First-principles data

Calculations on a Se_Cl center (site 2 of 2) in CdTlCl₃ (Imma) (sublattice concentration 1/18) with DFT (PBEsol) yield a total spin magnetic moment of the cell of 1 μ_B and a largest local magnetic moment (spin contribution) of 0.435 μ_B.
With HSE06 hybrid DFT, we obtain for a Va_Te× center (site 5 of 10) in Pd₃VHfTe₁₀ (P1) (calculated in a cell of 30 atoms) a D(E) averaged from about 0.4 eV below to about 0.4 eV above EF of 0.348 states/eV per atom, a spin polarisation near the Fermi level of 2.75 %, a total spin magnetic moment of the cell of 2.664 μ_B and a largest local magnetic moment (spin contribution) of 1.812 μ_B.
With r2SCAN meta-GGA, we obtain for a v_Ta× center in Ir₅Ta (Cmmm) (36-atom cell, Ta-rich growth conditions) an energy of formation of 4.92 eV.
Calculations on CrTa₂S₅Se (Cm) with PET-OMat-S (machine-learned potential) (remark: doubtful: it includes the strain energy of another functional's geometry) yield an E_form of -0.87 eV atom⁻¹.
Calculations on a (0001) film of Ta5Mo2 (about 13 Å thick ({111} on the underlying cubic axes), with Nb for the outermost Ta) with MS0 yield a D(E) averaged from about 0.2 eV below to about 0.2 eV above EF of 1.074 states/eV per atom.
With DFT (PBEsol), we obtain for Al₂InTlPo₄ (I422) an E_form of -0.20 eV atom⁻¹.
Calculations on a (0001) film of MoPt3Pd3 (about 9 Å thick (on the ordered crystal's own axes), with Au for the outermost Pd) with HSE06 hybrid DFT yield a D(E) averaged from about 0.2 eV below to about 0.2 eV above EF of 0.544 states/eV per atom.
Calculations on an atomically thin sheet of PtSnVSe₆ (Cm) (1 layer thick) with HSE06+D3(BJ) yield a calculated electronic band gap of 0.90 eV.
Calculations on the Cu₃YLa₂O₆ (110) surface (C2/m) (7.2 Å thin film) with DFT-LDA (remark: doubtful: it includes the strain energy of another functional's geometry) yield a specific surface energy of 0.84 J/m2.
Calculations on an atomically thin sheet of ordered Cd₀.₅Hg₀.₅Te (P2₁/c) (1 layer thick) with GAM yield an ionization energy of 5.26 eV.
Calculations on a v_Na× center in ordered K₀.₅Na₀.₅TaO₃ (Amm2) (relative to the pure elements, supercell of 40 atoms) with MACE-MPA-0 (machine-learned potential) yield an energy of formation of 3.18 eV.
Calculations on SnGePb3Si3 (Cm) with DFT (PBEsol) yield an E_form of 0.33 eV atom⁻¹.
With DSH+SOC, we obtain for GaInScN₃ (C2) a calculated largest energy gap near the Fermi level of 3.108 eV and a calculated electronic gap between occupied and empty levels of 3.108 eV.
Calculations on the MoCrAs₂ (110) surface (Pmc2₁) (11.6 Å thin film) with DFT (PBEsol) yield a magnetic moment of 0.16 μB per atom.
Calculations on the B₄PAs₂Sb (112̄0) surface (R3m) (6.8 Å thin film) with MVS yield a calculated electronic band gap of 0.77 eV.
With r2SCAN meta-GGA, we obtain for the (100) surface of YPd2Zn4 (P42/mnm) (7.3 Å film) (remark: doubtful) a D(E) averaged from about 0.2 eV below to about 0.2 eV above EF of 0.555 states/eV per atom.
With DFT (PBEsol), we obtain for a Ga_Pt center in Pt₃Co (Pm3̄m) (doped with 16.7% gallium) a D(E) averaged from about 0.4 eV below to about 0.4 eV above EF of 1.194 states/eV per atom, a spin polarisation near the Fermi level of -50.24 %, a total spin magnetic moment of the cell of 4.377 μ_B and a largest local magnetic moment (spin contribution) of 1.689 μ_B.
With r2SCAN meta-GGA, we obtain for a Fe_Pt center in Cu₆AuPt (P4/mmm) (sublattice concentration 1/4) a cell length a of 3.706 Å, a c-axis lattice parameter of 7.382 Å, an average distance from the dopant site to its 12 nearest neighbors of 2.573 Å and a change in cell volume per atom of -0.571 %.
With HSE06 hybrid DFT, we obtain for the Rb₂TeO₂F₄ (101) surface (I4/m) (5.1 Å thin film) an average nearest-neighbor distance of 2.099 Å, a height difference between the highest and lowest nuclei in the film of 3.004 Å and a minimum interatomic distance of 1.801 Å.
With DFT-LDA, we obtain for InZnRhZr (F4̄3m) a D(E) averaged from about 0.4 eV below to about 0.4 eV above EF of 0.415 states/eV per atom.
With HSE06 hybrid DFT, we obtain for an Au_Ta center in ferroelectric TaLiO₃ (R3c) (sublattice concentration 1/14) a cell length a of 5.134 Å, a c-axis lattice parameter of 13.75 Å, an average distance from the dopant site to its 6 nearest neighbors of 1.980 Å and a change in cell volume per atom of -0.438 %.
With MACE-MPA-0 (machine-learned potential), we obtain for the In₃HfSc₂ (110) surface (P4/mmm) (4.5 Å thin film) a specific surface energy of 1.01 J/m2.
With HSE06 hybrid DFT, we obtain for a Cu_Zn center in ZnK₄Sb₂ (R3̄m) (sublattice concentration 1/4) a total spin magnetic moment of the cell of 1 μ_B and a largest local magnetic moment (spin contribution) of 0.221 μ_B.
Calculations on the (110) surface of Sr2Sn2Bi (Cmmm) (13.1 Å film) with HSE06 hybrid DFT yield a work function Φ of 3.20 eV.